When ThUC3 (I213) is calculated with DFT (PBE), the E_f is -0.16 eV per atom. We ran DFT (r2SCAN) on SrCr2Se4 (Imma) and found that its E_f is -1.19 eV per atom. When MnRuO4 (Cmmm) is calculated with DFT (r2SCAN), the E_f is -1.59 eV per atom. We ran DFT (r2SCAN) on Eu2Y3P4 (R-3m) and found that its E_f is -1.59 eV per atom. When In4SbAs3 (I-42m) is calculated with DFT (r2SCAN), the E_f is -0.34 eV per atom. When BaTh2TeSe4 (Pmc21) is calculated with r2SCAN+rVV10, the E_f is -2.02 eV per atom. We ran DFT (r2SCAN) on Re2SiP2 (P-4c2) (no spin) and found that its E_f is -0.29 eV per atom. When NaRu2Si2 (I4/mmm) is calculated with DFT (r2SCAN), the E_f is -0.39 eV per atom. We ran DFT (r2SCAN) on K2BaBr6 (P4/mmm) and found that its E_f is -1.66 eV per atom. Measurements on P4S10 (P-1) find a formation enthalpy of -364 kJ/mol (298 K). We ran r2SCAN+D4 on P4S10 (R-3) and found that its E_f is -0.21 eV per atom. When KSn2Te3 (P-3m1) is calculated with DFT (r2SCAN), the E_f is -0.52 eV per atom. We ran DFT (r2SCAN) on ErAlN2 (R-3m) and found that its E_f is -1.54 eV per atom. When Pd5O2F6 (P-42m) is calculated with DFT (r2SCAN), the E_f is -1.05 eV per atom. We ran r2SCAN+D3 on Ta3SI4Br3 (P3m1) and found that its E_f is -0.80 eV per atom. When Li3Ta4S8 (P-3m1) is calculated with DFT (r2SCAN), the E_f is -1.40 eV per atom. We ran DFT (r2SCAN) on Mn4O5 (I4/m) and found that its E_f is -1.96 eV per atom.